formula; space group; functional; result
TaLiSiO5; P21/c; Boltzmann equation in r2SCAN; "share of the lattice thermal conductivity that is tunnelling between modes at 300 K by the Boltzmann equation in r2SCAN 7.87 %; ratio of the best direction's lattice thermal conductivity to the worst's at 300 K by the Boltzmann equation in r2SCAN 2.08; lattice thermal conductivity in r2SCAN at 300 K in the worst direction 4.61 W/(m K); mean width of the phonons, as a share of their frequency, at 300 K by the Boltzmann equation in r2SCAN 2.81 %; mean lattice thermal conductivity at 300 K by the Boltzmann equation in r2SCAN 7.51 W/(m K)"
spinel Cr2CoO4; Fd-3m; Boltzmann equation in r2SCAN; "share of the lattice thermal conductivity that is tunnelling between modes at 300 K by the Boltzmann equation in r2SCAN 1.21 %; mean width of the phonons, as a share of their frequency, at 300 K by the Boltzmann equation in r2SCAN 0.48 %"
W2Ba3O9; R-3c; Boltzmann equation in r2SCAN; "share of the lattice thermal conductivity that is tunnelling between modes at 300 K by the Boltzmann equation in r2SCAN 24.64 %; ratio of the best direction's lattice thermal conductivity to the worst's at 300 K by the Boltzmann equation in r2SCAN 1.27; lattice thermal conductivity in its worst direction at 300 K by the Boltzmann equation in r2SCAN 1.32 W/(m K); mean width of the phonons, as a share of their frequency, at 300 K by the Boltzmann equation in r2SCAN 3.94 %; mean lattice thermal conductivity at 300 K by the Boltzmann equation in r2SCAN 1.44 W/(m K)"
wurtz-kesterite SnZnLi2Se4; -; Boltzmann equation in r2SCAN+rVV10; "share of the lattice thermal conductivity that is tunnelling between modes at 300 K by the Boltzmann equation in r2SCAN 2.10 %; ratio of the best direction's lattice thermal conductivity to the worst's at 300 K by the Boltzmann equation in r2SCAN 1.24; lattice thermal conductivity in its worst direction at 300 K by the Boltzmann equation in r2SCAN 4.29 W/(m K); mean width of the phonons, as a share of their frequency, at 300 K by the Boltzmann equation in r2SCAN 1.30 %; mean lattice thermal conductivity in r2SCAN with dispersion forces at 300 K 4.73 W/(m K)"
Ni3Nb2Se8; Pbam; Boltzmann equation in r2SCAN; "share of the lattice thermal conductivity that is tunnelling between modes at 300 K by the Boltzmann equation in r2SCAN 1.25 %; ratio of the best direction's lattice thermal conductivity to the worst's at 300 K by the Boltzmann equation in r2SCAN 7.07; lattice thermal conductivity in its worst direction at 300 K by the Boltzmann equation in r2SCAN 2.60 W/(m K); mean width of the phonons, as a share of their frequency, at 300 K by the Boltzmann equation in r2SCAN 0.67 %; mean lattice thermal conductivity at 300 K by the Boltzmann equation in r2SCAN 8.33 W/(m K)"
Y2Sc2Ga2O; I4/mmm; Boltzmann equation in r2SCAN; "share of the lattice thermal conductivity that is tunnelling between modes at 300 K by the Boltzmann equation in r2SCAN 0.91 %; mean width of the phonons, as a share of their frequency, at 300 K by the Boltzmann equation in r2SCAN 0.89 %"
TiSn2O6; P42/mnm; Boltzmann equation in r2SCAN; "share of the lattice thermal conductivity that is tunnelling between modes at 300 K by the Boltzmann equation in r2SCAN 2.84 %; ratio of the lattice thermal conductivity in r2SCAN at 300 K in the best direction to that in the worst 1.19; lattice thermal conductivity in r2SCAN at 300 K in the worst direction 17.65 W/(m K); mean width of the phonons, as a share of their frequency, in r2SCAN at 300 K 1.4 %; mean lattice thermal conductivity at 300 K by the Boltzmann equation in r2SCAN 18.79 W/(m K)"
HfNdSbO6; P312; Boltzmann equation in r2SCAN; "share of the lattice thermal conductivity that is tunnelling between modes at 300 K by the Boltzmann equation in r2SCAN 3.00 %; ratio of the lattice thermal conductivity in r2SCAN at 300 K in the best direction to that in the worst 1.39; lattice thermal conductivity in r2SCAN at 300 K in the worst direction 5.54 W/(m K); mean width of the phonons, as a share of their frequency, in r2SCAN at 300 K 1.3 %; mean lattice thermal conductivity at 300 K by the Boltzmann equation in r2SCAN 6.97 W/(m K)"
Ca4Ta2O9; P-3c1; Boltzmann equation in r2SCAN; "share of the lattice thermal conductivity that is tunnelling between modes at 300 K by the Boltzmann equation in r2SCAN 10.42 %; ratio of the best direction's lattice thermal conductivity to the worst's at 300 K by the Boltzmann equation in r2SCAN 1.08; lattice thermal conductivity in its worst direction at 300 K by the Boltzmann equation in r2SCAN 4.72 W/(m K); mean width of the phonons, as a share of their frequency, at 300 K by the Boltzmann equation in r2SCAN 2.04 %; mean lattice thermal conductivity in r2SCAN at 300 K 4.84 W/(m K)"
GaYBa2Te5; Cmc21; Boltzmann equation in r2SCAN; "share of the lattice thermal conductivity that is tunnelling between modes at 300 K by the Boltzmann equation in r2SCAN 8.64 %; ratio of the best direction's lattice thermal conductivity to the worst's at 300 K by the Boltzmann equation in r2SCAN 4.38; lattice thermal conductivity in its worst direction at 300 K by the Boltzmann equation in r2SCAN 0.51 W/(m K); mean width of the phonons, as a share of their frequency, at 300 K by the Boltzmann equation in r2SCAN 1.76 %; mean lattice thermal conductivity at 300 K by the Boltzmann equation in r2SCAN 1.17 W/(m K); mean lattice thermal conductivity in r2SCAN at 300 K in grains of 20 nm 0.646 W/(m K)"
InMg2AgS4; Cm; Boltzmann equation in r2SCAN+rVV10; "share of the lattice thermal conductivity that is tunnelling between modes at 300 K by the Boltzmann equation in r2SCAN 8.99 %; ratio of the best direction's lattice thermal conductivity to the worst's at 300 K by the Boltzmann equation in r2SCAN 2.47; lattice thermal conductivity in its worst direction at 300 K by the Boltzmann equation in r2SCAN 0.95 W/(m K); mean width of the phonons, as a share of their frequency, in r2SCAN with dispersion forces at 300 K 3.4 %; mean lattice thermal conductivity at 300 K by the Boltzmann equation in r2SCAN 1.61 W/(m K)"
SnInTe; R-3m; Boltzmann equation in r2SCAN+rVV10; "share of the lattice thermal conductivity that is tunnelling between modes at 300 K by the Boltzmann equation in r2SCAN 0.78 %; mean width of the phonons, as a share of their frequency, at 300 K by the Boltzmann equation in r2SCAN 1.24 %"